intermetallic Y₂IrCu₂ [C2/c, #15] was studied in r2SCAN, where its average volume per atom equals 19.2 Å³/atom.